First-principles data

Calculations on the reaction SiH2I2 → SiH2I* + I* on bare copper(111) (0.88 nm² cell) with optB88-vdW//r²SCAN+rVV10 (remark: not checked against measurements) yield a reaction energy before product desorption, relative to the separated reactants of -1.99 eV. Calculations on the etch step (*Si)2(*SiF)Si• + PF5(g) → (*Si)2(*SiF)SiF + PF4(g) (the dangling bond taking F from PF5) on Si(100)-(2×1):F with one F on each dimer atom (1.18 nm² cell) with HSE06-D3(BJ)//r²SCAN+rVV10 with a ωB97M-V cluster correction (remark: not checked against measurements) yield a ΔE_r from isolated reactants to desorbed products of -0.09 eV. Calculations on the reaction acetone → C3H5O* + H* (by C-H scission) on bare molybdenum(110) (1.12 nm² cell) with r²SCAN+rVV10 (remark: not checked against measurements) yield a ΔE_rxn (separated reactants → adsorbed products, surface annealed) of -2.79 eV. With RPBE//rev-vdW-DF2, we obtain for the reaction cyclo[C(CH2CH3)(SiH)CHCHCHCH]* → cyclo[C(CH2CH3)(Si)CHCHCHCH]* + H* on Ru/Si-terminated CsCl-type RuSi(110) (remark: not checked against measurements) a reaction energy for separately adsorbed reactants and products of 0.37 eV. With RPBE//r²SCAN+rVV10, we obtain for the etch step (*Si)2(*SiF)GeF + F(g) → (*Si)2GeF2 + *SiF• (F• breaking the Ge-Si dimer bond, from the Ge side) on (100)-(2×1) Si0.5Ge0.5 with one F on each dimer atom (at a site where one Ge atom starts bonded to F at 1.74, Si at 2.40, Si at 2.41, Si at 2.46 Å, 1.22 nm² cell) (remark: not checked against measurements; one random arrangement of the alloy) a ΔE from the separated reactants to the product of -2.80 eV. With rev-vdW-DF2, we obtain for surface decomposition of SiBr2Cl* to SiBr2* + Cl* on the Si termination of NbSi2(10-12) (remark: not checked against measurements) a reaction energy for separately adsorbed reactants and products of -0.32 eV. With r²SCAN+rVV10//rev-vdW-DF2, we obtain for CH3OH* → CH2OH* + H* on Ru(10-15) (remark: not checked against measurements) a reaction energy for separately adsorbed reactants and products of -0.52 eV. With r²SCAN+rVV10, we obtain for the reaction Cl* + H* → HCl(g) (recombinative desorption) at neighbouring atoms of two dimers in one row (Si-Cl and Si-H) on otherwise clean Si(001)-2×1, with one As atom in the nearest like top site that isn't bonded to the site (2.36 nm² cell) (remark: not checked against measurements) an energy change of reaction, final state = separated products of 2.86 eV. Calculations on the reaction H* + H* → H2(g) (recombinative desorption) with one atom from each of two neighbouring top atoms that aren't dimerised (GeH-H and SnH-H) on H-terminated Ge(001)-(2×1) (2.56 nm² cell) with rev-vdW-DF2//r²SCAN+rVV10 (remark: not checked against measurements) yield an energy change of reaction, final state = separated products of -0.34 eV, an energy of reaction to the adsorbed products (desorption not included) of -0.37 eV and an energy needed to release the adsorbed product into the gas phase of 0.04 eV. With ωB97M-V//r²SCAN+rVV10, we obtain for the reaction butanal → C4H8O* (in which its C bonds to the surface's O) on hydroxylated monoclinic ZrO2(-111), with 4.5 bridging OH per nm² (1.33 nm² cell) (remark: not checked against measurements) a reaction energy before product desorption, relative to the separated reactants of -1.45 eV. With HSE06-D3(BJ)//r²SCAN+rVV10, we obtain for the reaction N-H* + SiH(NMe2)3 → N-SiH(NMe2)2* + HNMe2 (first ligand exchange) on AlN(10-10), with one NH2 on each top Al and one H on each top N (0.93 nm² cell) (remark: not checked against measurements; other bonds change too) a reaction energy after desorption of the gaseous product, relative to the separated reactants of -0.47 eV, a ΔE_rxn from the separated reactants to the adsorbed products, prior to desorption of -0.89 eV and an energy needed to release the adsorbed product into the gas phase of 0.42 eV. With HSE06-D3(BJ)//r²SCAN+rVV10, we obtain for the reaction [C6H4N3]* + Mo(CO)6 → [C6H4N3]Mo(CO)5* + CO at a full inhibitor layer of benzotriazole (bound by benzotriazole + NH2* → C6H4N3* + NH3; 3.4 per nm²), less one molecule per cell, on amorphous Si3N4 with surface densities of 4.3 NH2 and 4.3 NH per nm² (1.16 nm² cell) (remark: not checked against measurements; its edge-sharing tetrahedra may be unusually reactive; one patch of a glass that a learned potential made; the separated products may be too high; the slab has a lower form) an overall energy change of reaction from isolated reactants to isolated products of 0.49 eV. Calculations on CH2CH* → CH2* + CH* on Al/Co-terminated CoAl(110) with r²SCAN+rVV10//rev-vdW-DF2 (remark: not checked against measurements; the slab's lower magnetic state isn't used) yield a reaction energy for separately adsorbed reactants and products of 0.03 eV. Calculations on loss of one O atom from adsorbed CFCCHC(CF2)O to the surface, forming CF2CCHCCF* and O*, on Al-terminated CuAl2(001) (θ phase) with RPBE//rev-vdW-DF2 (remark: not checked against measurements) yield a reaction energy for separately adsorbed reactants and products of -1.14 eV. With rev-vdW-DF2//r²SCAN+rVV10, we obtain for the reaction O-H* + MoCl5 → O-MoCl4* + HCl at a full inhibitor layer of (3-aminopropyl)triethoxysilane (bound by APTES + H* → SiC7H18NO2* + C2H6O; 1.4 per nm²) on amorphous SiO2 with 4.1 OH/nm² (1.45 nm² cell) (remark: not checked against measurements; one patch of a glass that a learned potential made; the slab has a lower form) a reaction energy before product desorption, relative to the separated reactants of 0.25 eV. Calculations on the reaction SiF3N(CH3)2* → N(CH3)2* + SiF3* on Ni-terminated δ-Ni2Si(100) (axes b < a < c) with rev-vdW-DF2 (remark: not checked against measurements) yield a reaction energy for separately adsorbed reactants and products of -0.13 eV.